Simulation summary

diffusion of Re in bulk bcc Mo | DFT-PBEsol (remark: the same calculation in r2SCAN missed its lab check) | energy penalty for substitutional occupancy by Re relative to its most stable state there 0.00 eV | energy of the Re–vacancy pair on the Mo lattice sites above the Re ground-state configuration there 2.83 eV